Calculated properties

Formula; System; Theory; Remark; Desorption energy of the etch product [eV]
SnF4(001); reaction Sn(NH2)3* + F* → Sn vacancy + SnF(NH2)3(g) at a top Sn atom (originally bonded to 6 F), 1.65 nm² cell; r²SCAN+rVV10; not checked against measurements; 5.67